Computed values

Crystal	Space group	Case	Method	Remark	Result
Mg₃NbCo₈	P3m1, No. 156	neutral point defect V_Mg (next to 12 Co and 4 Mg), 36-atom simulation cell	PBEsol+DMFT	-	largest persistent d-electron local moment in the paramagnet 0.636 μ_B; highest instantaneous on-site magnetic moment of the d electrons 1.793 μ_B
AgPdAuSn₄	P2/m, No. 10	-	HSE06	doubtful: it includes the strain energy of another functional's geometry	mixing enthalpy with respect to R-3m Pd₂AuSn₄ and R-3m Ag₂AuSn₄ 10.63 meV atom⁻¹
(100) V₃Ga₂ surface	P4/mbm, No. 127	6.5 Å thick	BEEF-vdW	-	density of states N(E) averaged over approximately EF ± 0.2 eV 1.089 states/eV per atom
Li2VGeO5	P4/nmm	-	r²SCAN+SOC	-	maximum site-projected spin moment 1.003 μ_B; maximum on-site orbital magnetic moment (absolute value) 0.011 μ_B